First-principles data

compound  symmetry  method  result
IrZn8Ga2  C2/m  DFT (r2SCAN)  ρ × λ (worst axis) 21.6 ×10⁻¹⁶ Ω m²
SrCu2 intermetallic  C2/m  DFT (r2SCAN)  ρ × λ (worst axis) 26.9 ×10⁻¹⁶ Ω m²
TaV5  P63/mmc  DFT (r2SCAN)  ρ × λ (worst axis) 17.6 ×10⁻¹⁶ Ω m²
RhPd14Ga  Amm2  DFT (r2SCAN)  ρ × λ (worst axis) 17.4 ×10⁻¹⁶ Ω m²; transport spin polarization 12 %
Y3ScCSb2  Immm  DFT (r2SCAN)  ρ × λ (worst axis) 28.6 ×10⁻¹⁶ Ω m²; transport spin polarization 32 %
Li2IrPtCd2In2  P-4m2  DFT (r2SCAN)  ρ × λ (worst axis) 11.7 ×10⁻¹⁶ Ω m²
FeRh2Pt6 intermetallic  P4_2/mnm  DFT (r2SCAN)  ρ × λ (worst axis) 9.00 ×10⁻¹⁶ Ω m²; transport spin polarization 25 %
Ta2IrTe6  C2/m  r²SCAN+rVV10  ρ × λ (worst axis) 75.6 ×10⁻¹⁶ Ω m²
NaCdIn2 intermetallic  Cmcm  DFT (r2SCAN)  ρ × λ (worst axis) 29.0 ×10⁻¹⁶ Ω m²
ZrTi2Ru intermetallic  P4/mmm  DFT (r2SCAN)  ρ × λ (worst axis) 14.9 ×10⁻¹⁶ Ω m²
CuIn2Ga8 intermetallic  P4/mmm  DFT (r2SCAN)  ρ × λ (worst axis) 17.0 ×10⁻¹⁶ Ω m²
calcium palladium arsenide (CaPd2As2)  P4/nmm  DFT (r2SCAN)  ρ × λ (worst axis) 27.5 ×10⁻¹⁶ Ω m²
Co2SeS  P2  r²SCAN+rVV10  ρ × λ (worst axis) 63.0 ×10⁻¹⁶ Ω m²
lanthanum silver zinc germanide (La2AgZn4Ge3)  P-4m2  DFT (r2SCAN)  ρ × λ (worst axis) 139 ×10⁻¹⁶ Ω m²
BaCa4Pd5 intermetallic  P4/mmm  DFT (r2SCAN)  ρ × λ (worst axis) 30.2 ×10⁻¹⁶ Ω m²
Y3Fe7Al2 intermetallic  R-3m  DFT (r2SCAN)  ρ × λ (worst axis) 20.3 ×10⁻¹⁶ Ω m²; transport spin polarization 61 %
CaAl2 intermetallic  P6_3/mmc  DFT (r2SCAN)  ρ × λ (worst axis) 84.0 ×10⁻¹⁶ Ω m²
Hf2GaSi  P21/m  DFT (r2SCAN)  ρ × λ (worst axis) 31.2 ×10⁻¹⁶ Ω m²
Pd2AlSn4 intermetallic  R-3m  DFT (r2SCAN)  ρ × λ (worst axis) 16.3 ×10⁻¹⁶ Ω m²
tantalum tungsten sulfide (TaWS4)  Cmm2  r²SCAN+rVV10  ρ × λ (worst axis) 341 ×10⁻¹⁶ Ω m²
hafnium cobalt copper phosphide (Hf4CoCuP2)  Pm  DFT (r2SCAN)  ρ × λ (worst axis) 62.6 ×10⁻¹⁶ Ω m²
palladium tin antimonide (Pd5SnSb)  P4/mmm  DFT (r2SCAN)  ρ × λ (worst axis) 16.9 ×10⁻¹⁶ Ω m²
tantalum nickel arsenide (TaNiAs2)  Pnma  DFT (r2SCAN)  ρ × λ (worst axis) 33.7 ×10⁻¹⁶ Ω m²
Sc4Pd3Ag intermetallic  P4/mmm  DFT (r2SCAN)  ρ × λ (worst axis) 16.1 ×10⁻¹⁶ Ω m²